Computed values

r2SCAN+D3(BJ) predicts that AsBa8Bi2P in Amm2 (remark: doubtful: it includes the strain energy of another functional's geometry) has an energy of mixing ΔE_mix (reference states: Ba4BiAs and Ba4BiP, both in space group Cmcm) of 0.045 meV atom⁻¹.
HSE06@PBE predicts that a two-dimensional crystal of AlN in P-6m2 (3 layers) has a theoretical bandgap of 3.49 eV. As measured, bulk AlN (wurtzite, P63mc) has a band gap of 6.2 eV (300 K, direct).
PW91 gives a neutral missing carbon atom in rock-salt CTi (32-atom cell, Ti-rich) (remark: doubtful: it includes the strain energy of another functional's geometry) a defect formation energy of -0.98 eV.
DFT-PBE predicts that a neutral N vacancy (next to 3 Sn and 2 Zn) in ZnSnN2 in P-6m2 (32-atom cell, from the pure elements) has a defect formation energy of -0.13 eV.
DFT-PBEsol predicts that Fe3GeC in Pm-3m has an average volume per atom of 10.1 A^3/atom.
B3LYP predicts that the (010) surface plane of wolframite-type O4ScTa in P2/c (17.0 Å film) has a theoretical minimum direct energy gap of 5.990 eV.
LDA (VWN) predicts that 2H-S2Ta in P63/mmc has a theoretical bandgap of 0.00 eV.
DFT-PBEsol predicts that the (100) surface plane of CoNi3 in I4/mmm (6.9 Å film) has a surface energy σ of 2.71 J/m2.
DFT-r2SCAN gives the (11-20) surface plane of AgCu3Pt in R3m (5.5 Å film) (remark: doubtful: it includes the strain energy of another functional's geometry) a surface energy σ of 1.58 J/m2.
DFT-PBEsol gives In substituting for Ge (site 6 of 6) in Sn2Ge3 in Cm (1 in 18) a D(E) averaged from about 0.4 eV below to about 0.4 eV above E_F of 0.136 states/eV per atom.
r2SCAN0 gives Al4As3InSb2 in Cm a theoretical bandgap of 2.67 eV.
revTPSS gives a neutral Mo vacancy (next to 6 S) in Mo2S3Se in P3m1 (24-atom cell) a net spin magnetic moment per cell of 1.935 Bohr magnetons and a highest spin magnetic moment among all atomic sites of 0.254 Bohr magnetons.
DFT-r2SCAN gives the (110) surface plane of InPb4Te5 in I4/mmm (6.4 Å film) a work function Φ of 4.31 eV.
PBE+D3(BJ) predicts that a sheet of SnPtS2Se2 in C2/m (2 layers) has an average nearest-neighbour interatomic distance of 2.470 Å, a separation of the outermost nuclei along the surface normal of 8.302 Å and a mean interlayer distance of 5.413 Å.
MACE-MPA-0 (machine-learned potential) predicts that the (10-10) surface plane of LuN3Sc2 in P-3m1 (8.4 Å film) has a surface energy σ of 2.59 J/m2.
PET-MAD-S 1.6 (machine-learned potential) gives N2NbV in P-6 a stiffness matrix element C44 of 182.7 GPa, a maximum zone-centre phonon frequency ω_max of the modelled cell of 726.2 cm-1, a Poisson's ratio (Hill) of 0.241, a v_L (polycrystal) of 8.916 km s⁻¹, a shear sound speed (polycrystalline) of 5.207 km s⁻¹ and an elastic Debye temperature θ_D of 784.1 K.